Computed values

Task: estimate the r2SCAN molecular dynamics result for the recoil ejection of F from the surface of fluorinated anatase TiO2(001), with 4.7 terminal F per nm² (kick along the outward normal to the F atom, which has 1 F-Ti bond to the surface and is outermost, 1.28 nm² cell at 0 K, one trajectory after a recoil of 7.188 eV).
Answer: kinetic energy of the F along the normal (at 6.54 fs) 5.73 eV, kinetic energy of the F along the normal (at 14.17 fs) 3.85 eV, kinetic energy of the F along the normal (at 23.44 fs) 2.46 eV, kinetic energy of the F along the normal (at 32.68 fs) 1.73 eV, kinetic energy of the F along the normal (at 47.93 fs) 1.16 eV and kinetic energy of the F along the normal (at 62.62 fs) 0.96 eV

Task: estimate the r2SCAN molecular dynamics result for the recoil ejection of F from the surface of fluorinated monoclinic HfO2(001) (7.6 bridging fluorine atoms per square nanometre), modified by replacement of O with 2 fluorine atoms, 5.7 per square nanometre (F atom 2.37 Å below the topmost atom, with 3 F-Hf bonds to the surface, 16.62 eV recoil along the outward surface normal, 1.06 nm² cell, 0 K, single trajectory).
Answer: kinetic energy of the F along the normal (at 4.18 fs) 15.91 eV, kinetic energy of the F along the normal (at 8.55 fs) 13.29 eV, kinetic energy of the F along the normal (at 12.65 fs) 9.32 eV, kinetic energy of the F along the normal (at 18.45 fs) 5.74 eV, kinetic energy of the F along the normal (at 25.92 fs) 4.02 eV and kinetic energy of the F along the normal (at 34.25 fs) 2.91 eV